Within r2SCAN+rVV10, PtGeSe in Pca21 is found to have a formation energy of -0.62 eV/atom.